{"formula": "Li2S4SiZn", "sg": "I-4", "case": "gap: HSE06, wavelength: 1030, thickness: 500", "xc": "r2SCAN+rVV10 with independent particles and HSE06's gap, at 1030 nm", "refractive index n at 1030 nm (below the direct band gap)": 2.14, "double refraction at 1030 nm (if that is longer than the direct-gap wavelength)": 0.015}